Computed values

At the optB88-vdW on rev-vdW-DF2 geometries level, an ordered monolayer of the carboxylic acid C7H6O2 (R-COOH → RCOO* + ½ H2, R = phenyl) on bare Cu(111) (5.21 molecules per nm², 2 per cell) (remark: this kind of calculation missed its lab check; such changes were mostly too negative; noisy by about 0.05 eV) shows an overlayer-induced change in work function ΔW of -1.57 eV.